Computed values

* Cd6HfO8 (Fm-3m): hybrid DFT (HSE06) formation energy -1.51 eV per atom
* tetragonal Ti4PdAg3 (P4/mmm): DFT (LDA) (remark: doubtful: it includes the strain energy of another functional's geometry) formation energy -0.11 eV per atom
* rhombohedral Ti2Au2C (R-3m): MS-PBEl (remark: doubtful: it includes the strain energy of another functional's geometry) formation energy -0.60 eV per atom
* orthorhombic Hg2ZnSSe2 (Imm2): r2SCAN+SOC formation energy -0.47 eV per atom
* orthorhombic PdAu2Ga (Fmmm): DFT (r2SCAN) formation energy -0.29 eV per atom
* Al4NAs2P (R3m): DFT (LDA) formation energy -0.55 eV per atom
* tetragonal SrLa2ZnO5 (I4/mcm): PBEsol+D3(BJ) (remark: doubtful: it includes the strain energy of another functional's geometry) formation energy -2.95 eV per atom
* trigonal B7AlN4P4 (P3m1): r2SCAN+rVV10 (remark: doubtful: it includes the strain energy of another functional's geometry) formation energy -0.52 eV per atom